Q: What does rev-vdW-DF2 give for a SnSe₂ monolayer on a polar CuBiP₂Se₆ monolayer (√3×√3 on 1×1, rotated 30°, polar layer strained to match, dipole switched from pointing away from SnSe₂ to pointing toward it) (remark: not checked against measurements)?
A: The change in the electrostatic potential step (vacuum above minus below) is 0.547 V and the change in the mean electrostatic potential at SnSe2's atoms relative to the polar layer's is 0.264 V.

Task: estimate the r2SCAN result for an O atom (of a hydroxyl; neighbours Ga at 1.85 Å (which has 4 O), Zn at 2.11 Å (5 O); H at 0.980 Å; 0.98 Å from the defect) at interstitial H (charge -1; as a hydroxyl; nearest metals Ga at 2.3 Å, Zn at 2.5 Å, Zn at 2.8 Å, Ga at 2.9 Å and In at 2.9 Å) in amorphous In-Ga-Zn-O (In:Ga:Zn = 2:3:1) (remark: such values missed their lab check; a learned potential made the glass; it may ionize in a larger cell; metals trap two of the electrons, and in HSE06 such forms are almost never as stable as charge +1; the sign means little, as η is near 1).
Answer: quadrupole coupling C_Q of ¹⁷O -5.99 MHz and field-gradient asymmetry η 0.96

Q: What does r2SCAN give for an extra Ga atom in hydrogenated amorphous silicon carbonitride (SiCN:H) with 21% H (charge 0, mean over cells) (remark: the glass is a bond-switching model; charge or spin leaves the guest in some cells)?
A: The Bader charge of Ga (at the transition state of migration) is 0.50 e and the strain energy of the glass (at the transition state of migration) is -0.59 eV.

Q: What does PBEsol on r2SCAN geometries give for Os on C's site in TiC [Fm-3m] (rich limits set by the pure elements or spontaneous vacancies, ignoring other compounds) (remark: not checked against measurements)?
A: The solution energy (Ti-rich, Os from bulk Os) is 6.34 eV and the solution energy (C-rich, Os from bulk Os) is 7.01 eV.

Q: What does rev-vdW-DF2 give for Ta(CH₃)(NH₂)Cl₂* → Ta(CH₃)Cl₂* + NH₂* on TaN(101̄1) (ε phase, N-term.)?
A: The Ta-N distance in the transition state (breaking bond) is 2.81 Å, the magnitude of the transition state's imaginary frequency (rigid slab) is 163 cm-1, the net Bader charge on the adsorbate in the transition state is -0.49 e and the zero-point correction to the forward barrier is -0.05 eV.

Task: estimate the DD-r2SCAN result for a defect pair of a carbon-on-silicon antisite defect and a vacant silicon site in 3C-SiC [F4̄3m] (ground-state configuration in each charge state) (remark: the spin is unsure; not checked against measurements).
Answer: transition level above valence band (0/-1) 1.70 eV, pressure coefficient of the transition level's height above the valence band (0/-1) -5 meV/GPa and pressure coefficient of the transition level's depth below the conduction band (0/-1) 4 meV/GPa

Task: estimate the r2SCAN result for RuAl (CsCl structure) Σ3 (111)[11̄0] STGB containing Mg substituted for Al (solute coverage 3.24 atoms/nm²).
Answer: shortest Mg-Ru distance 2.70 Å, shortest Mg-Al distance 3.12 Å, Bader charge of the Mg solute 1.59 e and expansion normal to the boundary, relative to the clean one 0.05 Å

Q: What does LAK on r2SCAN geometries give for a Ga atom (bonded to 4 O; to 5 O without the defect; 2.46 Å from the defect) at an O vacancy (charge +2; the missing O was bonded to 3 Ga; nearest metals Ga at 1.8 Å, Ga at 2.5 Å, Ga at 2.5 Å, Ga at 2.5 Å and Ga at 3.1 Å) in amorphous Ga₂O₃ (a-Ga₂O₃) (remark: such values missed their lab check; a learned potential made the glass; includes a lasting rearrangement of the glass)?
A: The quadrupole coupling C_Q of ⁷¹Ga is 19.5 MHz.

Q: What does HSE06//r2SCAN+rVV10 give for the reaction OH(surface) + HF(g) → F(surface) + H2O(g) on hydroxylated monoclinic ZrO₂ (001) slab, 7.5 bridging OH per nm², 3.7 OH per nm² replaced by F (periodic surface cell, 1.07 nm² in area) (remark: not checked against measurements)?
A: The mean reaction energy (from zero up to this coverage) is -0.49 eV and the mean reaction energy (from 1.9 per nm² up to this coverage) is -0.48 eV.

Q: What does harmonic transition-state theory on optB88-vdW//rev-vdW-DF2 give for the reaction Ru(Me-amd)2(CO)2* → Ru(Me-amd)2(CO)* + CO* on Ru(0001) precovered with 13.2 Al per nm² (1.59 nm² cell, Me-amd: N,N'-dimethylacetamidinate) (remark: the same calculation in rev-vdW-DF2 missed its lab check on clean surfaces' barriers; the surface itself rearranges; the search may have missed a lower arrangement of the layer; may be too fast, as any rise to the separated fragments isn't counted)?
A: The log10 of the forward rate constant in s⁻¹ (200 °C) is -6.8, the log10 of the forward rate constant in s⁻¹ (300 °C) is -4.0, the log10 of the forward rate constant in s⁻¹ (400 °C) is -2.1 and the log10 of the reaction probability per collision from the gas (300 °C) is -8.6.

Task: estimate the LAK on r2SCAN geometries result for an O atom (bonded to 4 Zn at 1.92 to 2.04 Å) in amorphous In-Zn oxide (In:Zn = 1:3) (defect-free, quenched sample 6) (remark: such values missed their lab check; a learned potential made the glass).
Answer: quadrupole coupling C_Q of ¹⁷O -1.47 MHz

Q: What does rev-vdW-DF2 give for CH₃CH₂C adsorbed on the Si-terminated HfSi(210) surface (b < c < a)?
A: The shortest bond from adsorbate C to surface Si is 1.88 Å, the shortest bond from adsorbate C to surface Hf is 2.14 Å, the shortest bond from adsorbate H to surface Hf is 2.30 Å, the longest C-C bond length within the adsorbate is 1.53 Å and the longest C-H bond length within the adsorbate is 1.15 Å.

Task: estimate the r2SCAN result for an O atom (bonded to 1 Si at 1.69 Å, 1 Al at 1.84 Å and 1 Ta at 2.23 Å; bonded to the added Si; 2.1 Å into the amorphous Al2O3 from the electrode's outer plane) at Si on Al's site (2.9 Å into the amorphous Al2O3 from the electrode's outer plane) in a stack of amorphous Al2O3 between TaN(001) electrodes with 4.8 more O per nm² (remark: one small model of the interface; the stack has a lower, rebuilt form).
Answer: Bader charge of O (ground state) -1.64 e and gain of electrons on the atom with a core hole (in the bands within about 1 eV of the Fermi level) 0.00

Q: What does rev-vdW-DF2 give for the reaction Ni(CH2CHCH2)2* → Ni(CH2CHCH2)(CH2CHCH)* + H* on Ni-terminated δ-Ni2Si(100) (axes b < a < c) precovered with 7.6 H per nm² (slab area 1.05 × 10⁻¹⁴ cm² per cell) (remark: the layer rearranges into a higher form than its reference, and a lower one may exist)?
A: The C-H distance in the transition state (breaking bond) is 1.92 Å, the magnitude of the transition state's imaginary frequency (rigid slab) is 473 cm-1, the net Bader charge on the adsorbate in the transition state is -0.31 e and the zero-point correction to the forward barrier is -0.15 eV.

Q: What does rev-vdW-DF2 give for the band of the Si-O stretch of OH bonded to Si (the lower in wavenumber of 2 such; one mode per cell) at the reacting site after the step O-H* + SiMe3(NMe2) → O-SiMe2(NMe2)* + CH4 on amorphous SiO₂ with 4.1 OH/nm² (computational cell 1.5 nm² in area) (remark: not checked against measurements; one small patch, and a learned potential made the glass; the product may have lower forms)?
A: The infrared intensity (per cell, field normal to the surface) is 5.1 km/mol.

Task: estimate the LAK on r2SCAN geometries result for an O atom (bonded to 4 In; to 3 In without the defect; 3.23 Å from the defect) at an O vacancy holding one H (charge +1; as H on metal; the missing O was bonded to 4 In; nearest metals In at 2.2 Å, In at 2.3 Å, In at 2.3 Å, In at 2.4 Å and In at 3.6 Å) in amorphous ternary oxide containing indium and gallium in a mole ratio of 3 to 1 (remark: such values missed their lab check; a learned potential made the glass).
Answer: quadrupole coupling C_Q of ¹⁷O 1.02 MHz

Task: estimate the HSE06 ΔSCF on r2SCAN+rVV10 geometries result for a surface Ti atom (bonded to 5 O, and to N of the adsorbate; 1.5 Å below the adsorbate-free surface's top heavy atom) beside intact adsorbed NEt3 on hydroxylated anatase TiO₂(001) slab with 4.7 terminally bound OH per nm² of surface (θ = 0.78 nm⁻²) (remark: the real surface's full reconstruction is left out; at best metastable, as a reacted form is lower; less sure for a transition metal in a compound).
Answer: core-level Ti 2p3/2 binding-energy shift (relative to the substrate's own line) -0.22 eV

Q: What does PBEsol ΔSCF on r2SCAN geometries give for Hf on Al's site next to a vacancy of O in α-Al2O3 [R-3c] (charge -3, atom: Al with 3 O at 1.93 to 2.35 Å and 1 Hf at 2.51 Å, 1.3 Å from the defect) (remark: such values missed their lab check, which had only other elements)?
A: The core-level Al 2p binding-energy shift (relative to the perfect crystal) is -3.60 eV.

Q: What does rev-vdW-DF2 with HSE06 band edges give for Pt on Ga's site in zinc-blende GaP [F-43m] (with the pure elements as reservoirs) (remark: not checked against measurements)?
A: The formation energy with Fermi level in mid gap is 1.51 eV and the most stable charge with Fermi level in mid gap is -1 e.

Task: estimate the HSE06 result for near-interface oxygen vacancy in a-La₂O₃/a-HfO₂ (at a depth of 3.2 Å in amorphous HfO₂ from interface 2, 3-fold coordinated by Hf) (remark: one site in one model).
Answer: net spin moment (charge state +1) 1 μB, shortest distance across the vacancy, Hf-Hf (charge state +1) 3.46 Å and largest Hirshfeld spin of one atom, on Hf (charge state +1) 0.31 μB

Task: estimate the r2SCAN result for an O atom (bonded to 3 Ga; 3.41 Å from the defect) at interstitial H (charge -1; as H on metal; nearest metals Ga at 1.5 Å, Zn at 2.1 Å, Ga at 2.5 Å, Ga at 2.8 Å and Ga at 2.9 Å) in amorphous Ga-Zn oxide (Ga:Zn = 5:1) (remark: not checked against measurements; a learned potential made the glass; usually not the lowest form at this charge; without the cell's charged background, about 0.2 eV higher per unit of positive charge; with the core hole its sign may differ).
Answer: initial-state O 1s binding-energy shift (relative to its element's mean in the defect-free film) -0.25 eV and initial-state O 1s binding-energy shift (relative to the same atom without the defect) 0.07 eV

Task: estimate the ωB97X-D3(BJ) result for the reactant complex of the gas-phase oxidative addition Rh(EtCp)(CO) + CH3OH → RhH(CH3O)(EtCp)(CO) (total electron spin 0).
Answer: entropy at 298 K and 1 bar relative to the separated reactants -164.1 J/(mol K) and total Hirshfeld charge on the first reactant's atoms -0.17 e

Task: estimate the r2SCAN on HSE06 geometries result for Bi on Si's site next to C on Si's site in diamond cubic Si [Fd-3m] (charge 0, spin 1/2, about C3v symmetry, nucleus: Si with 4 Si at 2.33 to 2.36 Å, 6.46 Å from the atom with the most spin, mean of 3 alike).
Answer: net spin on the atom (in its Voronoi cell) 0.013 electrons

Task: estimate the DD-PBE0 on HSE06 geometries result for titanium on the hafnium site in zircon-type HfSiO₄ (charge -1, spin 1/2, about D2d symmetry, nucleus: Si with 4 O at 1.61 to 1.63 Å, 2.97 Å from the atom with the most spin, mean of 2 alike).
Answer: net spin on the atom (in its Voronoi cell) 0.000 electrons

Q: What does r2SCAN molecular dynamics give for one impact of a neutral 8 eV He atom on pristine W(100) (incidence along the surface normal, lateral distance 1.29 Å to one W at the top and 1.64 Å to another W at the top, slab temperature 0 K) (remark: one trajectory, not a mean)?
A: The kinetic energy of the atoms that stay (at the run's end, after 117 fs) is 0.19 eV, the gain in potential energy (at the run's end, after 117 fs) is 0.48 eV and the energy carried off by the damping that stands for the surrounding solid (at the run's end, after 117 fs) is 0.06 eV.

Q: What does RPBE//rev-vdW-DF2 give for the reaction Si₂Cl₆* → 2 SiCl₃* on Si-terminated TaSi₂(101̄2) precovered with 2.6 N(CH₃)₂ per nm² (slab area 1.53 × 10⁻¹⁴ cm² per cell) (remark: a lower path, on which other bonds change too, may exist; only an estimate, as no saddle converged)?
A: The energy of the transition state relative to the gas-phase reactant is 2.27 eV and the energy of the transition state less that on the clean surface, both relative to the gas is 0.61 eV.

Q: What does HSE06 at r2SCAN's lattice give for C on As's site next to O on As's site in zinc-blende AlAs [F-43m] (charge 0, Cs symmetry, local vibrational mode: the 3rd highest of 12 found about its light atoms, mainly a stretch of Al-C) (remark: further local modes may be missing)?
A: The harmonic wavenumber (64-site cell, one k-point) is 585 cm-1.

Task: estimate the collision-limit rate theory on r2SCAN-D4//ωB97X-D3(BJ) result for the gas-phase protolysis Cu(acac)2 + H2O2 → Cu(acac)(OOH) + Hacac (Hacac: acetylacetone (enol), acac: acetylacetonate) (remark: the same calculation in ωB97M-V missed its lab check on rates; no saddle was found, and the real rate may be far lower).
Answer: log10 of an upper bound on the rate constant in cm³ molecule⁻¹ s⁻¹ (100 °C, high-pressure limit) -17.3, log10 of an upper bound on the rate constant in cm³ molecule⁻¹ s⁻¹ (200 °C, high-pressure limit) -15.2, log10 of an upper bound on the rate constant in cm³ molecule⁻¹ s⁻¹ (300 °C, high-pressure limit) -13.8 and log10 of an upper bound on the rate constant in cm³ molecule⁻¹ s⁻¹ (400 °C, high-pressure limit) -12.8

Task: estimate the PBEsol on r2SCAN geometries result for Sb impurity in ScAl [Pm3̄m] (Δμi ≤ 0 and vacancy E_f ≥ 0 as the only bounds on the rich limits, no limits from other compounds) (remark: the same calculation in r2SCAN missed its lab check; this route is in doubt).
Answer: equilibrium activation energy of diffusion by Al vacancies, from its most stable site (Sc-rich) 2.79 eV and equilibrium activation energy of diffusion by Al vacancies, from its most stable site (Al-rich) 3.73 eV

Task: estimate the binary-encounter-Bethe (BEB) theory on G0W0 levels//ωB97X-D3(BJ) result for gaseous AlCl(OH2) (name: aquachloroaluminium) (remark: not checked against measurements).
Answer: total electron-impact ionization cross section at 10 eV 0.522 Å², total electron-impact ionization cross section at 12 eV 1.28 Å², total electron-impact ionization cross section at 15 eV 2.84 Å², total electron-impact ionization cross section at 20 eV 5.13 Å², total electron-impact ionization cross section at 30 eV 7.91 Å² and total electron-impact ionization cross section at 50 eV 9.73 Å²

Task: estimate the LDA result for Si-doped layered hexagonal Al₀.₇₅Sc₀.₂₅N with charge-compensating cation vacancies (Si on 6.25%, vacancies on 2.08% of cation sites), layers held flat (wz (0001) in-plane lattice, ε∥ = +1%, 1 SQS, Al₃₂Sc₁₂Si₃N₄₈) (remark: not checked against measurements).
Answer: lattice constant a 3.226 Å and lattice constant c 4.373 Å

Q: What does r2SCAN+rVV10 give for strontium-doped Hf₀.₅Zr₀.₅O₂ in the polar Pca2_1 phase, Sr on 6.25% of cation sites with compensating V_O on 3.12% of O sites (εxx = εyy = +2% referred to the polar phase's (111) plane, this phase's own lowest-energy orientation, one SQS realization, Hf₁₅Zr₁₅Sr₂O₆₂) (remark: the best-oriented polar phase is strongly distorted)?
A: The effective coordination number of Sr is 6.9, the mean bond length of Sr is 2.502 Å, the effective coordination number of Hf is 6.5, the mean bond length of Hf is 2.128 Å, the effective coordination number of Zr is 6.4 and the mean bond length of Zr is 2.144 Å.